Computed values

Formula & Space group & Case & Theory & γ_surf [J/m^2] \\
\hline
(2-1-12)-oriented CaMn2F6 surface & P-31m & - & r²SCAN & 0.56 \\
(101)-oriented melilite-type Sr2MnSi2O7 surface & - & - & r²SCAN & 0.95 \\
(20-1)-oriented Sc2Ta2C3 surface & C2/m & - & r²SCAN & 2.32 \\
(01-18)-oriented ordered Ba0.8Sr0.2HfO3 surface & R-3m & - & r²SCAN & 1.33 \\
(010)-oriented BaHgSe2 surface & Pmc21 & - & r²SCAN+rVV10 & 0.55 \\
Mg3Al14O24 & Cm & (001) surface & r²SCAN & 1.53 \\
(114)-oriented ordered Mg0.75Cd0.25Ga2SnN4 surface & I-4m2 & - & r²SCAN & 1.82 \\
(01-11)-oriented Ag3In2 surface & P-3m1 & - & r²SCAN & 0.34 \\
Mn5Al & Cmmm & (130) surface & r²SCAN & 1.91 \\
(130)-oriented Ti4CuO2 surface & Cmcm & - & r²SCAN & 1.68 \\
(211)-oriented cubic dinitrogen tetroxide surface & - & - & r²SCAN+rVV10 & 0.16 \\
(11-22)-oriented Hf2Mn3Ir surface & P63/mmc & - & r²SCAN & 2.18 \\
(211)-oriented Ta5Ge3 surface & I4/mcm & - & r²SCAN & 2.09 \\
(001)-oriented BaMg5Cu2 surface & Immm & - & r²SCAN & 0.74 \\
(010)-oriented HfNbC surface & Pmn21 & - & r²SCAN & 3.07 \\
(001)-oriented CaCu3Mn2Ru2O12 surface & C2/m & - & r²SCAN & 1.48 \\
(01-15)-oriented Li4F3 surface & R-3m & - & r²SCAN+D4 & 0.44 \\
Y2CoSn6 & Cmmm & (130) surface, no spin & r²SCAN & 0.87 \\
(010)-oriented AgAsS surface & Pnma & - & r²SCAN+rVV10 & 0.53 \\
CdSn2Te3 & P-3m1 & (0001) surface & r²SCAN+rVV10 & 0.45 \\
CuP2 & P21/c & (100) surface & r²SCAN & 0.51 \\
(100)-oriented ScHf4TaGe4 surface & P4/m & - & r²SCAN & 1.62 \\
(010)-oriented gallium(III) telluride surface & Cc & - & r²SCAN+rVV10 & 0.43 \\
(10-12)-oriented Hf3C2N surface & P-3m1 & - & r²SCAN & 1.80 \\